DFT results

formula; symmetry; theory; result; experiment
MgNi4B4; P4_2/n; r2SCAN meta-GGA; "absolute value of eQV_zz/h at the nickel nucleus 6.13 MHz; max. NQR freq. (Ni) 3.08 MHz; principal component of the electric field gradient at the boron site 1.51 ×10²¹ V/m²; B quadrupolar asymmetry parameter η_Q 0.26; absolute value of eQV_zz/h at the boron nucleus 1.48 MHz; max. NQR freq. (B) 0.748 MHz"; -
iron aluminate; Imma; r²SCAN+U; "energy above the ground-state hull 73 meV atom⁻¹; mass density 4.29 g/cm³"; FeAl2O4 (hercynite, Fd-3m): density 4.3 g/cm³
C14H10Cl2N2; P2_1/c; r²SCAN+rVV10 shifted to the HSE06 gap; "refractive index along the a axis at 589 nm 1.67; n_c(589 nm) 2.35; refractive index n_b at 589 nm 2.40"; -
TlDyTe2; R-3m; r²SCAN+rVV10; "number of 6s electrons per thallium atom in filled states 1.9; Tl 6s-band center vs. VBM (occupied states) -5.49 eV; number of 6p electrons per thallium atom in filled states 1.0; number of 5d electrons per dysprosium atom in filled states 1.9; number of 5s electrons per tellurium atom in filled states 1.7; Te 5s-band center vs. VBM (occupied states) -11.33 eV"; -